GFN1-xTB (tight binding) run on SnSi4CGe4 [I-4m2], +6.75% shear, axes [110] and [001] finished: density of states within about 0.2 eV of the Fermi level = 0.091 states/eV per atom, energy relative to the unstrained cell = 11.80 meV/atom, shear stress = 2.574 GPa
DFT-PBEsol run on Zr8W [I4/mmm] finished: density of states within about 0.2 eV of the Fermi level = 1.526 states/eV per atom
DFT-PBEsol run on Co5Al [P-62m], at 2 GPa finished: density of states within about 0.2 eV of the Fermi level = 1.272 states/eV per atom, spin polarisation near the Fermi level = -63.18 %, largest spin moment on one atom = 1.373 μB, magnetocrystalline anisotropy (positive for an easy axis) = 0.001 meV/atom, magnetocrystalline anisotropy per volume (positive for an easy axis) = 0.013 MJ/m³, orbital moment of the most magnetic element = 0.066 μB
DFT (LDA) run on TiCrAl6 [P4/mmm] finished: density of states within about 0.2 eV of the Fermi level = 0.583 states/eV per atom, spin polarisation near the Fermi level = 40.05 %, largest spin moment on one atom = 0.878 μB